Simulation summary

Formula; Symmetry; System; Method; Frequency below which heat is carried (50%) [cm-1]; Frequency below which heat is carried (90%) [cm-1]
MgSO4·H2O; C2/c; temperature: 300 K; r²SCAN; 77; 212
Mg2CaF6; C2/m; temperature: 600 K; r²SCAN; 78; 333
Ca2RuSbO6; P21/c; at 600 K; r²SCAN; 80; 227
U2LiRbS5; I4/mcm; temperature: 300 K; r²SCAN; 37; 136
ThHTeI; R3m; at 600 K; r²SCAN+rVV10; 35; 83
Co4ZnO8; C2/m; temperature: 300 K; r²SCAN+U; 165; 360
VBa2N3; Cmce; temperature: 600 K; r²SCAN; 60; 431
RhTaO4; I41md; at 300 K; r²SCAN; 68; 204
MgCO3 (magnesium carbonate); P321; temperature: 300 K; r²SCAN; 128; 239
HTB-FeF3; Cmcm; at 600 K; r²SCAN+U; 88; 366
Ga4CaO7; C2/c; temperature: 600 K; r²SCAN; 61; 200
MgNiSi2O6; C2/c; at 600 K; r²SCAN+U; 102; 316